Computed values

[DFT-r2SCAN] SrIr2P2 (space group P3121): total magnetic moment per atom = 0.00 μ_B/atom
[DFT-PBE] W₂Ta (space group I4/mmm, #139): total magnetic moment per atom = 0.00 μ_B/atom
[DFT-HSE06] silver(II) sulphate (space group C2/c, #15): total magnetic moment per atom = 0.00 μ_B/atom
[r2SCAN+rVV10] Al₂Eu₃P₄ (space group C2/c, #15): total magnetic moment per atom = 2.33 μ_B/atom
[DFT-PBE] Fe₂TiScSi₂ (space group Pmn2₁, #31): total magnetic moment per atom = 0.00 μ_B/atom
[DFT-r2SCAN] TiEuNaO₄ (space group P4/nmm, #129): total magnetic moment per atom = 0.86 μ_B/atom
[DFT-r2SCAN] bismuth oxyselenide (space group P3̄m1, #164): total magnetic moment per atom = 0.00 μ_B/atom
[HSEsol] CaTe (space group F-43m): total magnetic moment per atom = 0.00 μ_B/atom
[r2SCAN+rVV10] SnCdSCl₂ (space group Cmcm, #63): total magnetic moment per atom = 0.00 μ_B/atom
[DFT-PBE] Ti6Si2B (space group P-62m): total magnetic moment per atom = 0.00 μ_B/atom
[r2SCAN+rVV10] LiNaS (space group Pnma, #62): total magnetic moment per atom = 0.00 μ_B/atom
[DFT-r2SCAN] Heusler TiCo₂Ge: total magnetic moment per atom = 0.50 μ_B/atom [experimental value: saturation moment per atom 0.5 μB (low temperature compared to Tc, SQUID magnetometry)]
[DFT-PBE] MgYbTm₂ (space group Fm3̄m, #225) (remark: 4f moments left out): total magnetic moment per atom = 0.00 μ_B/atom
[r2SCAN+U] VMnLa₂O₆ (space group C2/m, #12) (remark: the magnetic order is undecided): total magnetic moment per atom = 0.00 μ_B/atom
[DFT-r2SCAN] beta-niobium monohydride: total magnetic moment per atom = 0.00 μ_B/atom
[r2SCAN+rVV10] Ra2PtUO6 (space group I4/m): total magnetic moment per atom = 0.00 μ_B/atom
[r2SCAN+rVV10] half-Heusler CaLiP: total magnetic moment per atom = 0.00 μ_B/atom
[DFT-r2SCAN] Pd2Zn (space group Pnma): total magnetic moment per atom = 0.00 μ_B/atom
[DFT-r2SCAN] TiPN₃ (space group C2/c, #15): total magnetic moment per atom = 0.00 μ_B/atom
[HSE06+D3] AuLiS (space group Cmme, #67): total magnetic moment per atom = 0.00 μ_B/atom
[r2SCAN+rVV10] CaFeSi (space group P4/nmm): total magnetic moment per atom = 0.00 μ_B/atom
[r2SCAN+rVV10] sodium lanthanum disulfide (space group R3m, #160): total magnetic moment per atom = 0.00 μ_B/atom
[DFT-r2SCAN] ZnZrN2 (space group Pna21): total magnetic moment per atom = 0.00 μ_B/atom
[r2SCAN+rVV10] Zn(OH)F (space group P3m1): total magnetic moment per atom = 0.00 μ_B/atom